Computed values

At the DFT-r2SCAN level, hexagonal Na2V3S6Te (P-62m) shows a density of 3.808 g/cm³, a mean distance to the nearest neighbour of 2.447 Å, a lattice constant a of 5.598 Å, a lattice constant c of 8.335 Å and a mean distance from the Na site to its 2 nearest neighbours of 2.722 Å.
According to DFT-PBE, ZnPbSn2O6 (Cm) has a density of 5.952 g/cm³, a mean distance to the nearest neighbour of 2.056 Å, a lattice constant a of 14.12 Å, a lattice constant b of 3.288 Å, a lattice constant c of 8.272 Å and a β of the conventional cell of 118.3 °.
At the DFT-PBEsol level, cubic Ba2SnRuO6 (Fm-3m) shows a density of 7.341 g/cm³, a mean distance to the nearest neighbour of 2.179 Å, a lattice constant a of 8.114 Å and a mean distance from the Sn site to its 6 nearest neighbours of 2.057 Å.
When WS2 (R3m) is measured, the density is 7.73 g/cm³ (3R) and a = 3.162, c = 18.35 Å (3R). At the rev-vdW-DF2 level, 3R-tungsten disulfide (R3m) shows a density of 7.643 g/cm³, a mean distance to the nearest neighbour of 2.416 Å, a lattice constant a of 3.172 Å, a lattice constant c of 18.54 Å and a shortest distance from W to another atom of 2.416 Å.
At the DFT-PBE level, AlGaAs2 (F-43m) shows a density of 4.328 g/cm³, a mean distance to the nearest neighbour of 2.484 Å and a lattice constant a of 11.48 Å.
According to DFT-PBE, monoclinic Ru2Mo (C2/c) has a density of 11.43 g/cm³, a mean distance to the nearest neighbour of 2.663 Å, a lattice constant a of 8.310 Å, a lattice constant b of 4.768 Å, a lattice constant c of 5.168 Å and a β of the conventional cell of 122.2 °.
According to DFT-PBEsol, tetragonal Ba3Zr2Te7 (I4/mmm) has a density of 5.673 g/cm³, a mean distance to the nearest neighbour of 2.994 Å, a lattice constant a of 5.562 Å, a lattice constant c of 28.15 Å and a mean distance from the Te site to its first shell of neighbours of 2.819 Å.
According to DFT-PBE, monoclinic MnZn5O6 (Cm) (remark: not the ground state) has a density of 5.282 g/cm³, a mean distance to the nearest neighbour of 2.004 Å, a lattice constant a of 12.09 Å, a lattice constant b of 3.294 Å, a lattice constant c of 7.804 Å and a β of the conventional cell of 104.8 °.